r2SCAN+rVV10 predicts that P42/nmc-phase Hf₀.₅Zr₀.₅O₂ (tetragonal) (epitaxial constraint: polar phase (101), biaxial strain 0%, orientation of lowest energy for this phase, 1 SQS, Hf₁₆Zr₁₆O₆₄) (remark: this method missed its lab check) has a total energy relative to the ferroelectric orthorhombic (Pca2_1) film of 55.2 meV per formula unit.
DFT (r2SCAN) predicts that the point defect Pᵢ in TiSi₂ [Cmcm, no. 63] (another low-energy site, P kicks out an Si and takes its site, P next to 3 Si and 4 Ti, host Si displaced off lattice sites, 0.35 Å from the nearest ideal Si site) (remark: rough, from a coarse k-mesh) has a defect relaxation volume of 19.9 Å³.
optB88-vdW//rev-vdW-DF2 predicts that TiI₄* + H* → TiI₃* + HI* at the Al-terminated (110) facet of Al₃Ti with 17.1 H per nm² already preadsorbed (slab area 1.4 × 10⁻¹⁴ cm² per cell) (remark: the same calculation in rev-vdW-DF2 missed its lab check on clean surfaces' barriers; the surface itself rearranges; the layer rearranges into a higher form than its reference, and a lower one may exist; an adsorbed state may be short-lived; it may split as it lands; close to its periodic image, so may depend on the cell's size; the search may have missed a lower arrangement of the layer) has a ΔE‡ from the separately adsorbed reactants of 1.42 eV.
DD-PBE0 predicts that the F dopant at the O site of amorphous Ga-Zn-O with cation ratio Ga:Zn = 1:5 (for EF at the conduction band minimum and ½F₂ and ½O₂ reservoirs, at the oxygen site formerly bound to gallium at 1.80 and 1.82 Å and zinc at 1.96 Å) (remark: a learned potential made the glass; not checked against measurements; one site in one model; includes a lasting rearrangement of the glass) has a charged-state formation energy (q = +1) of -0.34 eV.
r2SCAN+rVV10//rev-vdW-DF2 gives NH₃(ads) on Ir(211) with an initial EtCp coverage of 1.6 per nm² (slab area 1.82 × 10⁻¹⁴ cm² per cell) (remark: the same calculation in rev-vdW-DF2 missed its lab check on clean surfaces) an adsorption energy E_ads (negative = bound) of -1.29 eV.
DFT-PBEsol predicts that Ru substituting for W at the coincidence interface of tetragonal WSi₂(110) with Ta-terminated WC-type TaN(0001) (A = 0.71 nm² per solute, coincidence lattice of 4:9 surface meshes, azimuthal rotation 0.2°, TaN strained by 3.1% and 2.3%) (remark: the same calculation in r2SCAN missed its lab check; an idealized interface, with no sites tried inside the TaN; the conductor would break within itself first) has a free-surface minus interface segregation energy per solute atom (Rice-Wang, negative = embrittling), with the solute on the WSi₂ fracture surface of -0.53 eV.
r2SCAN+rVV10 gives the band of the skeletal bend at C bonded to three C (2 modes per cell) at the reacting site after the step O-H* + Hf(MeCp)2Me(OMe) → O-Hf(MeCp)2(OMe)* + CH4 on hydroxylated α-Al₂O₃(0001) surface with 15.3 bridging OH groups per nm² (computational cell 1.4 nm² in area) (remark: the product may have lower forms) a share of the assigned vibration in the band of 26 %.
r2SCAN+rVV10 predicts that the reaction Si-N + CH3OH → Si-OCH3 + H-N of one molecule with one Si-N bond in amorphous Si2N2O (at one 1.73 Å bond picked for a low transition state, with the attacked Si bonded to 1 O and 3 N, and the leaving N to 3 Si at angles of 93° and 156° to the bond) (remark: a learned potential made the glass; the attacked bond doesn't fully break) has a zero-point contribution to the energy of reaction (referenced to the isolated molecule and pristine glass) of 0.12 eV.
hybrid DFT (HSE06) gives the B_Si–Siᵢ center in diamond cubic Si (net magnetization 0 μB (q = +1), 1 μB (q = 0)) (remark: one charge is never the lowest (negative U); from an extrapolated curve; such values missed their lab check) a Franck–Condon relaxation energy in charge state 0 after a vertical transition from charge state +1 of 0.65 eV and a Huang–Rhys factor S for relaxation in charge state 0 from the geometry of charge state +1 of 31.
HSE06 ΔSCF on r2SCAN+rVV10 geometries gives a C atom (bonded to H and 2 O) of intact adsorbed HCOOH on bare InP(110) surface (adsorbed at an areal density of 0.68/nm²) (remark: its lab check passed, but had no case like this; less sure, as electrons probably drifted into a level that the hole pulls down) a C 1s binding energy (referenced to the vacuum level of the adsorbate-free surface, calibrated to one measured line) of 293.98 eV.
harmonic transition-state theory on r2SCAN+rVV10//rev-vdW-DF2 gives H₂* dissociation to 2 H* on Ru(10-15) + 2.4 Me-amd/nm² (1.69 nm² cell, Me-amd: N,N'-dimethylacetamidinate) (remark: the same calculation in rev-vdW-DF2 missed its lab check on clean surfaces' barriers; an adsorbed state may be short-lived; it may split as it lands) a log10(kf/s⁻¹) at 200 °C of 10.7, a log10(kf/s⁻¹) at 300 °C of 11.1 and a log10(kf/s⁻¹) at 400 °C of 11.4.
PBEsol on HSE06 geometries gives Pd on Al's site in wurtzite AlN [P63mc] (charge -1, spin 1, about Cs symmetry, nucleus: N with 3 Al at 1.84 to 1.85 Å and 1 Pd at 2.13 Å, 2.13 Å from the atom with the most spin, mean of 2 alike) a ¹⁴N isotropic hyperfine coupling constant of 9.14 MHz, a nitrogen-14 anisotropic hyperfine parameter (A∥ − a)/2 of 4.94 MHz, a ¹⁴N nuclear quadrupole coupling constant of 2.09 MHz and a ∫(ρ↑ − ρ↓) dV over the atom's Voronoi cell of 0.227 electrons.
HSE06 on r2SCAN geometries predicts that a Zn atom (bonded to 4 O at 1.95 to 2.04 Å) in a-In-Zn-O (cation ratio In:Zn = 1:5) (defect-free, melt-quenched sample 4) (remark: such values missed their lab check; a learned potential made the glass) has a ⁶⁷Zn quadrupolar coupling constant C_Q of 18.4 MHz.
LC-ωPBE-D3(BJ)/SMD//B3LYP-D4 predicts that the aqueous VO(OH)₂-OVO(OH)₂ + HF₂⁻ reaction (V–O cleavage, V₂O₅ cluster model) (microsolvated by 3 extra waters, 1 mol/L etchant, metal binds the entering ligand first) (remark: this method missed its lab check; in ωB97M-V/SMD it lies below a neighboring minimum, so is no barrier from that side; includes the metal's uptake of water; the metal may hold too few waters; forms with a further bridge, which can be much lower, were left out) has a ΔG‡ for H transfer via TS3 measured from the separated reactants at 25 °C of 6.8 kJ/mol.
rev-vdW-DF2 gives the dissociation of adsorbed CH₃CH₂CHC into adsorbed CH₃CHCHC and H on the Al/Ru-terminated RuAl(110) surface (remark: this method missed its lab check) an intrinsic activation energy of the surface step, from the adsorbed reactant of 0.62 eV.
PBE0-D3(BJ)//ωB97X-D3(BJ) gives the gas-phase DEA channel ZrCl₃(NiPr₂) + e⁻ → ZrCl₃⁻ + NiPr₂ (remark: not checked against measurements; a ground state's spin is unsure) a thermodynamic energy threshold E_thr at 0 K of 2.59 eV.
HSE06 on r2SCAN geometries predicts that an O atom (bonded to 4 In; 2.73 Å from the defect) at an O vacancy holding one H (charge +1; as H on metal; the missing O was bonded to 3 In and 1 Zn; nearest metals In at 2.1 Å, In at 2.2 Å, In at 2.5 Å, Zn at 2.7 Å and In at 3.6 Å) in a-In-Zn-O (cation ratio In:Zn = 2:1) (remark: such values missed their lab check; a learned potential made the glass; includes a lasting rearrangement of the glass) has a ¹⁷O C_Q of -2.17 MHz.
DFT (r2SCAN) gives the point defect Crᵢ in Pd₂Si [P-62m, no. 189] a Bader charge on Cr of 0.83 e, a Cr site moment, m(Cr) of 3.60 μ_B, a defect relaxation volume of 17.8 Å³, a minimum Cr-Pd distance of 2.53 angstrom and a minimum Cr-Si distance of 2.58 angstrom.
binary-encounter-Bethe (BEB) theory on G0W0 levels//ωB97X-D3(BJ) gives gaseous SiCl(NH3) (name: amminechlorosilicon) (remark: not checked against measurements) an electron kinetic energy at the ionisation cross-section peak (E_peak) of 58 eV.
ωB97M-V//ωB97X-D3(BJ) predicts that the product adduct of the vapor-phase abstraction step Ta(CH₃O)₅ + O → Ta(CH₃O)₄(HCHO) + OH (S = 1) (remark: not checked against measurements) has an enthalpy minus the summed enthalpies of the isolated reactants, all at 298 K of -139.8 kJ/mol.
hybrid DFT (HSE06) gives interstitial H near the interface of pseudomorphic In0.5Ga0.5As on InP(001) (3.1 Å into the In0.5Ga0.5As from interface 1, bonded to 1 As at charge +1, bonded to 1 Ga at charge -1) (remark: one site in one model; one charge is only metastable; this method missed its lab check; includes rebonding) an ε_vert(0→+1) − E_VBM(In₀.₅Ga₀.₅As) of 0.73 eV, a structural relaxation energy after vertical charging, q = 0 to q = +1 of 0.38 eV and a mass-weighted atomic displacement on charge capture or emission, ΔQ (+1/0) of 3.3 amu^½ Å.
TASK predicts that Al on Si's site with added H near the interface of nitrided SiO2 on 4H-SiC(11-20) (2.1 Å into the 4H-SiC from interface 1) (remark: one site in one model; one charge is only metastable; its depth differs with its charge; the same calculation in HSE06 missed its lab check) has a 0/-2 CTL referenced to the 4H-SiC VBM of 3.27 eV.
rev-vdW-DF2//r2SCAN+rVV10 predicts that the etch step ClF3(g) → ClF2 (on 1 In and 1 O) + F (on 2 In) (ClF3 breaking its Cl-F bond) on bare (111) surface of cubic bixbyite In₂O₃ (simulation box with 1.78 nm² in-plane area) (remark: not checked against measurements; a lower path may exist) has a reverse barrier of 2.08 eV.
HSE06-D3(BJ)//r2SCAN+rVV10 gives the reaction Pd* + 2 Cl* + DME(g) → Pd vacancy + PdCl2(DME)(g) (DME = 1,2-dimethoxyethane) at a top Pd atom (originally bonded to 4 Cl) on α-PdCl₂(110) (periodic surface cell, 1.55 nm² in area) (remark: not checked against measurements) an overall reaction energy per atom removed of 3.72 eV.
rev-vdW-DF2 gives N atom on the mixed Al/Co-terminated CoAl(110) surface bearing 6.6 Al(CH₃)/nm² (slab area 0.91 × 10⁻¹⁴ cm² per cell) a nearest surface Co distance from adsorbate N of 1.77 angstrom and a nearest surface Al distance from adsorbate N of 1.99 angstrom.
r2SCAN on HSE06 geometries gives the Sn_Si–Naᵢ center in low quartz (SiO₂) (charge 0, spin 1/2, about C1 symmetry, nucleus: Si with 4 O at 1.60 to 1.63 Å, 3.11 Å from the atom with the most spin) a ∫(ρ↑ − ρ↓) dV over the atom's Voronoi cell of 0.000 electrons.
r2SCAN+rVV10 gives the band of the symmetric Mo-N stretch of NH2 bonded to two Mo (2 modes per cell) at the reacting site after the step N2H4 → NH2* + NH2* (N2H4 dissociates at its N-N bond) on bare Mo(110) (1.1 nm² cell) (remark: such values missed their lab check in r2SCAN+rVV10; the product may have lower forms) an intensity-weighted mean harmonic frequency of 512 cm^-1 and a harmonic frequency with H replaced by D of 481 cm^-1.
r2SCAN+rVV10 gives an isolated Zr adatom at the A-type step (square microfacet) of Al(111) (remark: the adatom is metastable, as it's lower once it enters or rearranges the surface) a shortest distance to an Al atom at the bottom of the step of 2.72 angstrom and a Hirshfeld local magnetic moment magnitude at the bottom of the step of 0.00 μ_B.
HISS predicts that Ni on Cd's site in zinc-blende CdTe [F-43m] (net spin 2 μB at charge 0 and 1 μB at charge -1) (remark: such values missed their lab check) has a vertical optical emission energy, conduction band to defect, charge 0 before capture of 0.51 eV, a Franck-Condon photoionization energy for electron release from charge -1 of 0.85 eV, an Eem^vert (h⁺ capture, initial q = -1) of 1.00 eV and an E_opt (vertical), hole photoionization to the valence band from charge 0 of 1.34 eV.
HSE06 on r2SCAN geometries gives an O atom (bonded to 2 In and 1 Ga; 2.90 Å from the defect) at an O vacancy (charge +2; the missing O was bonded to 1 In, 1 Ga and 2 Zn; nearest metals Zn at 1.9 Å, Ga at 2.0 Å, Zn at 2.4 Å, In at 2.5 Å and Ga at 3.2 Å) in amorphous InGaZnO4 (remark: such values missed their lab check; a learned potential made the glass) a ¹⁷O C_Q of 6.28 MHz.
HISS predicts that a silicon monovacancy near the interface of Si₃N₄ with the (001) face of silicon (9.3 Å into the Si from interface 1, at a site bonded to 4 Si) (remark: one site in one model; one charge is only metastable; the same calculation in HSE06 missed its lab check) has an Et − Ev (+2/+1), Si of -0.02 eV.
r2SCAN ΔSCF predicts that the C_As–Si_Al center in zincblende AlAs [F-43m, no. 216] (charge 0, atom: C with 1 Si at 1.90 Å and 3 Al at 2.08 Å, part of the defect) (remark: such values missed their lab check; one k-point can split like atoms by about 0.3 eV) has a C 1s core-level binding energy shift relative to substitutional C on the As site in charge state -1 of 0.99 eV, a C 1s initial-state CLS vs. C_As (q = -1) of 1.01 eV and a final-state relaxation contribution to the C 1s BE shift (reference: C on the As sublattice at charge -1) of -0.02 eV.